Compound, Space group, System, Method, Remark, Result, experimental value
Ta2Pt9Al, P4/mmm, "neutral Pt vacancy (site 2 of 4), 24-atom cell", v2-sregTM, -, D(E) averaged from about 0.4 eV below to about 0.4 eV above EF 0.528 states/eV per atom, -
BiCuO3, -, "(001) slab, about 13 Å thick (on the ordered crystal's own axes), with Sb for the outermost Bi", PBEsol+D3(BJ), -, theoretical minimum vertical band gap 0.271 eV, -
orthorhombic BaGeO3(1 0 0) slab, -, 9.1 Å film, PBEsol, -, ionization energy 5.49 eV, -
MgNiSi, Pnma, "(110) surface, 10.1 Å film", HSEsol, -, D(E) averaged from about 0.2 eV below to about 0.2 eV above EF 0.346 states/eV per atom, -
LuH3, "P-3c1, no. 165", "Zr replacing Lu (Zr_Lu), 1 in 6", HSE06, doubtful: the cell isn't fully relaxed, substitutional energy 0.96 eV, -
PtSn4S10, "P-3m1, no. 164", "neutral vacancy on the S sublattice (V_S) (site 4 of 5), 45-atom cell, from the pure elements", vdW-DF2, doubtful: it includes the strain energy of another functional's geometry, defect formation energy 0.94 eV, -
ZrTi5C6, C2/m, "(010) surface, 9.3 Å film", HISS, -, theoretical band gap 0.00 eV, -
GaNi2La2, "P4/mbm, no. 127", -, r2SCAN, -, cell parameter a 7.362 Å; lattice parameter c 3.899 Å, -
RuOsP4, "P2/m, no. 10", -, HSE06, doubtful: it includes the strain energy of another functional's geometry, E_form -0.76 eV atom⁻¹, -
MgHg2Zn2S5, R3m, "neutral Mg-on-Zn antisite (site 2 of 2), 30-atom cell, from the pure elements", SevenNet-l3i5+D3(BJ) (machine-learned potential), -, defect formation energy -1.30 eV, -
PtIr5(1 0 0) slab, "Cmmm, no. 65", 3.8 Å film, PBEsol, -, D(E) averaged from about 0.2 eV below to about 0.2 eV above EF 1.762 states/eV per atom, -
double perovskite ZrLa2MgO6(0 1 0) slab, -, 11.5 Å film, HSE06, -, surface energy per unit area 1.16 J m⁻², -
Ti3Ca2BaF18, "Immm, no. 71", -, vdW-DF-cx, doubtful: it includes the strain energy of another functional's geometry, E_form -3.84 eV atom⁻¹, -
Zn3Mo(1 1 1) slab, "Pm-3m, no. 221", 6.6 Å film, r2SCAN, -, D(E) averaged from about 0.2 eV below to about 0.2 eV above EF 0.863 states/eV per atom, -
In3Ni2, "P-3m1, no. 164", -, r²SCAN+rVV10, -, D(E) averaged from about 0.4 eV below to about 0.4 eV above EF 0.333 states/eV per atom, -
TiPt5, Cmmm, "(100) surface, 5.8 Å film", AM05, -, theoretical band gap 0.00 eV, -
Si7C2Ge5, "C2, no. 5", -, HSE06, -, cell parameter a 11.54 Å; length of lattice vector b 5.214 Å; lattice parameter c 8.165 Å, -
Sn2Se3, "P-3m1, no. 164", "two-dimensional (2D) nanosheet, 2 layers", HSE12s, -, D(E) averaged from about 0.2 eV below to about 0.2 eV above EF 0.328 states/eV per atom, -
W3TaS5Se3, "P3m1, no. 156", "Nb replacing W (Nb_W) (site 1 of 3), 1 in 9", r2SCAN, -, D(E) averaged from about 0.4 eV below to about 0.4 eV above EF 0.254 states/eV per atom, -
SnAu2Gd2(1 0 0) slab, "P4/mbm, no. 127", 3.9 Å film, WC, doubtful: it includes the strain energy of another functional's geometry, surface energy per unit area 1.19 J m⁻², -
GaIn2F6, "C2/m, no. 12", -, r2SCAN, -, mean atomic volume 14.4 Å3/atom, -
Sr3SiN3, R-3, -, PBEsol, doubtful: the gap is so narrow that the bands may be inverted, electron band mass 1.91 m0, -
MnYCsBr6, "P312, no. 149", -, r²SCAN+rVV10, -, magnetization M 0.56 μ_B/atom, -
vacancy-ordered double perovskite Rb2PdBr6, Fm-3m, "(110) surface, 10.9 Å film", PBEsol, -, CBM depth below vacuum 5.72 eV, -
MoCs2O2S2(0 0 1) slab, "C2/c, no. 15", 4.4 Å film, HSE06, -, CBM depth below vacuum 2.25 eV, -
K2UO4, I4/mmm, "(001) surface, 19.8 Å film", r²SCAN+D3(BJ)-ATM, -, theoretical band gap 2.18 eV, -
Al2Zn2Mg7, "C2/m, no. 12", -, MACE-MPA-0 (machine-learned potential), -, E_form -0.01 eV atom⁻¹, -
L12 Al3Ti, "Pm-3m, no. 221", -, PET-OMAD-S (machine-learned potential), -, E_form -0.37 eV atom⁻¹, Al3Ti (I4/mmm): formation enthalpy = -146.44 kJ/mol (298 K)
Ag2CaS2(11-20) slab, "P-3m1, no. 164", 4.1 Å film, PBEsol, -, CBM depth below vacuum 3.43 eV, -
CuNiYMg(1 1 0) slab, "F-43m, no. 216", 11.4 Å film, LDA, -, D(E) averaged from about 0.2 eV below to about 0.2 eV above EF 0.701 states/eV per atom, -
In2Ag, "Fm-3m, no. 225", "neutral O interstitial (O_i), 24-atom cell, Ag-rich", r2SCAN, doubtful, defect formation energy -1.08 eV, -
Ta2Ru5As, Pbam, -, HSE06, -, D(E) averaged from about 0.4 eV below to about 0.4 eV above EF 0.292 states/eV per atom, -